Task: estimate the r2SCAN meta-GGA result for the H_i defect in InZn3Co12N3 (No. 99).
Answer: H binding energy (one added atom) 0.12 eV, ΔV_rel(H_i) 2.7 Å3, change in the cell's net magnetic moment due to a single hydrogen interstitial 0.15 μB and total moment difference M_tot(host) − M_tot(host + one H atom) -0.15 μB